crystal  symmetry  system  theory  remark  result
CdPbTe₂  R3m, no. 160  -  PBE+D3(BJ)  -  direction-averaged hole mass m_h (harmonic mean) 0.387 m₀
ordered InSe₀.₅S₀.₅  P-6m2, no. 187  -  optB88-vdW  -  direction-averaged hole mass m_h (harmonic mean) 0.145 m₀
WMoS3Se  R3m  +1.5% biaxial strain in the (0001) plane  rev-vdW-DF2  -  direction-averaged hole mass m_h (harmonic mean) 0.711 m₀; ΔE vs. the undeformed cell 6.415 meV per atom; mean biaxial stress (tension positive) 3.755 GPa
ordered PbZr₀.₅Ti₀.₅O₃  I4/m, no. 87  -  DFT (PBEsol)  -  direction-averaged hole mass m_h (harmonic mean) 0.660 m₀
Al₂B₂N₃As  Pmm2, no. 25  at p = 2 GPa  DFT (PBEsol)  doubtful  direction-averaged hole mass m_h (harmonic mean) 0.397 m₀
ordered Cs₀.₅Na₀.₅F  R-3m, no. 166  ε_biax = +0.5% in the (0001) plane  DFT (PBEsol)  doubtful  direction-averaged hole mass m_h (harmonic mean) 2.270 m₀
ordered Al₂Mg₀.₅Zn₀.₅O₄  F-43m, no. 216  +2% (111) biaxial strain, out-of-plane dimension fixed  DFT (PBE)  -  direction-averaged hole mass m_h (harmonic mean) 1.013 m₀; ΔE vs. the undeformed cell 10.34 meV per atom; mean biaxial stress (tension positive) 8.486 GPa
InAlSb2  P3m1  -1.5% biaxial strain in the (0001) plane, other dimensions held  DFT (PBEsol)  -  direction-averaged hole mass m_h (harmonic mean) 0.105 m₀; ΔE vs. the undeformed cell 6.290 meV per atom; mean biaxial stress (tension positive) -1.916 GPa